Computed values

the reaction HCl* → Cl* + H* on Al-terminated NiAl(100) by harmonic transition-state theory on RPBE//rev-vdW-DF2 (remark: probably too high; no saddle, as the path falls straight to the products; a reactant or product has no intact minimum) → log10 of the reverse rate coefficient in s⁻¹ per surface site at 300 °C, for unit coverages of the reacting species -3.1
RuCl₂(CO)₃* → RuCl(CO)₃* + Cl* reaction on CH₃-precovered (6.2 CH₃/nm²) RuSi(110) of CsCl type with Ru/Si termination, 0.97 nm² cell by harmonic transition-state theory on rev-vdW-DF2 (remark: this method missed its lab check on clean surfaces' barriers; the barrier may be too high, as the path starts above the reactants' lowest state; the saddle has no imaginary mode on a rigid slab; the surface itself rearranges; the layer rearranges into a higher form than its reference, and a lower one may exist; may be too fast, as any rise to the separated fragments isn't counted) → log10 of the reactive sticking probability at 300 °C, assuming no blocking by the layer -1.7
the reaction CH2OH* → CHOH* + H* on Si-terminated HfSi(210) (axes b < c < a) by rev-vdW-DF2 (remark: not checked against measurements) → ΔE<sub>r</sub> (each adsorbed species calculated separately) -0.05 eV
AlCl3 adsorbed on Al-terminated θ-CuAl2(001) precovered with 2.2 dmap per nm², 1.83 nm² cell, dmap: 1-dimethylamino-2-propoxide by rev-vdW-DF2 (remark: the surface itself rearranges; the layer rearranges into a higher form than its reference, and a lower one may exist) → shortest bond from adsorbate Al to surface Al 2.57 Å, minimum bond length from adsorbed-species chlorine to surface aluminum 2.53 Å, max. Al-Cl bond length (adsorbate) 2.31 Å
Co-doped Cu(100) (one substitutional dopant, site 3.6 Å below the surface) by r²SCAN+rVV10 on rescaled rev-vdW-DF2 geometries (remark: the same calculation in rev-vdW-DF2 missed its lab check on pure metals; its moment differs between functionals, so its structure may too; a lower magnetic state may have been missed) → ΔE<sub>subst</sub> with ferromagnetic Co(s) as source and Cu(s) as sink 0.54 eV
bare GaAs(110), C atom (bonded to H, 2 C and Co; one of 5 alike) of intact adsorbed CoCp(CO)2, coverage 0.74 per nm² by HSE06 ΔSCF on r²SCAN+rVV10 geometries (remark: not checked against measurements; less sure, as electrons probably drifted into a level that the hole pulls down) → core-level C 1s binding-energy shift (relative to C bonded to H, 2 C and Co in gaseous CoCp(CO)2) -0.30 eV
the reaction Mo(PhEt)2* → Mo(PhEt)* + PhEt* on Mo(111), PhEt: ethylbenzene by rev-vdW-DF2 (remark: this method missed its lab check; an adsorbate's ring lies on the surface, and has nearly left its metal) → reaction barrier measured from the adsorbed reactant 0.15 eV
HCOO on CH<sub>2</sub>CHCH<sub>2</sub>/Ru(0001) at a precoverage of 2.9 CH<sub>2</sub>CHCH<sub>2</sub>/nm², 1.02 nm² cell by rev-vdW-DF2 → net adsorbate charge (Bader partitioning of the electron density) -0.65 e, Δφ on adsorption -0.03 eV, upper end of the adsorbate's harmonic vibrational spectrum 2920 cm-1
β-ZrF<sub>4</sub> (-111) surface, ligand transfer F* + TiCl4 → Cl* + TiFCl3, which hands Cl to a top Zr atom (originally bonded to 6 F), 1.80 nm² cell by ωB97M-V//r²SCAN+rVV10 (remark: r2SCAN+rVV10 missed its lab check on barriers; a higher saddle may lie on the way) → activation energy E<sub>a</sub>, referenced to the adsorbed state 0.27 eV, E<sub>TS</sub> relative to the separated reactants -0.27 eV, reverse activation energy from the adsorbed products 0.40 eV, E<sub>a</sub>,overall (largest rise from any state to a later one, incl. desorption) 0.73 eV
β-Si<sub>3</sub>N<sub>4</sub>(0001) termination carrying 6.0 NH<sub>2</sub> + 6.0 NH per nm², C atom (in C12H29N3Ta; bonded to 2 H, N and C; one of 4 alike) of the adsorbed product of the step N-H* + Ta(NtBu)(NEt2)3 → N-Ta(NtBu)(NEt2)2* + HNEt2, coverage 0.67 per nm² by HSE06 ΔSCF on r²SCAN+rVV10 geometries (remark: its lab check passed, but had no case like this; the product may have lower forms) → E<sub>B</sub>(C 1s) (adsorbate-free surface E<sub>vac</sub> = 0, calibrated to one experimental line) 290.04 eV
Si<sub>3</sub>H<sub>8</sub>* → SiH<sub>3</sub>SiHSiH<sub>3</sub>* + H* on Si-terminated C54-TiSi<sub>2</sub>(111) with 15.4 F/nm² preadsorbed, 1.36 nm² cell by RPBE//rev-vdW-DF2 (remark: the layer has a lower arrangement that the search missed; the surface itself rearranges; counts from the reactant's rearranged layer; the top may be too high, as its layer is in a higher form than the reactant's; may include a further rebuilding of the surface) → TS energy vs. gas-phase reactant 3.05 eV
amorphous InGaZnO_x (In/Ga/Zn molar ratio 1/4/1), In atom (bonded to 6 O; 3.66 Å from the defect) at an O vacancy (charge 0; the missing O was bonded to 2 Ga and 1 Zn; nearest metals Ga at 1.5 Å, Ga at 1.6 Å, Zn at 2.2 Å, Zn at 3.6 Å and Zn at 3.6 Å) by r2SCAN meta-GGA (remark: not checked against measurements; a learned potential made the glass; with the core hole its sign may differ) → In 1s XPS binding energy shift (initial-state approximation) referenced to the mean of all In sites in the defect-free film -0.17 eV, In 1s binding energy shift without final-state effects, relative to the same atom in the absence of the defect 0.15 eV
amorphous InGaZnO_x (In/Ga/Zn molar ratio 3/1/1), In atom (with a share of the trapped electrons; neighbours O at 2.08, 2.11 and 2.14 Å; nearest metal In at 2.76 Å; 1.56 Å from the defect) at an O vacancy with one H 3.6 Å away (charge -1; as H on metal; the missing O was bonded to 2 In and 1 Zn; the metals nearest to the vacant site are In at 1.6 Å, In at 2.1 Å, In at 2.2 Å, Zn at 2.6 Å and Zn at 3.1 Å) by HSE06 ΔSCF on r²SCAN geometries (remark: not checked against measurements; a learned potential made the glass; it may ionize in a larger cell; metals trap two of the electrons, and in HSE06 such forms are almost never as stable as charge +1; without the cell's charged background, about 0.2 eV higher per unit of positive charge) → core-electron binding energy shift ΔCEBE of In 3d from the In mean in the defect-free film -0.65 eV
ordered Ga<sub>0.875</sub>Al<sub>0.125</sub>As [F-43m, #216], zinc-on-gallium substitution, an ordered alloy, on the 24g site with 4 As neighbours at a mean 2.46 Å by DD-RSH-CAM → Zn–As nearest-neighbour bond length for charge -1 2.45 Å, displacement of Zn from the lattice site in charge state -1 0.01 Å
interstitial H near the interface of GeO2 on Ge(110), 2.4 Å into the Ge from interface 2, bonded to 2 Ge at charge +1, bonded to 1 Ge at charge -1 by HISS (remark: one site in one model; the same calculation in HSE06 missed its lab check) → energy of the +1/-1 charge transition level above the valence-band maximum of germanium 0.63 eV
diamond-cubic Ge [Fd-3m], Al on Ge's site next to S on Ge's site, in its lowest form at each charge by HSE06 hybrid DFT → formation energy relative to the unstrained crystal at -1.5% hydrostatic volume strain, defect charge 0 29 meV, formation energy relative to the unstrained crystal at +1.5% hydrostatic volume strain, defect charge 0 -33 meV, ΔE<sub>f</sub> at -2% biaxial strain in the (001) plane, lowest-energy defect orientation, q = 0 -1 meV, ΔE<sub>f</sub> at +2% biaxial strain in the (001) plane, lowest-energy defect orientation, q = 0 -86 meV, ΔE<sub>form</sub> (-1% strain, uniaxial stress ∥ [110], q = 0, most stable orientation) -15 meV, ΔE<sub>form</sub> (+1% strain, uniaxial stress ∥ [110], q = 0, most stable orientation) -46 meV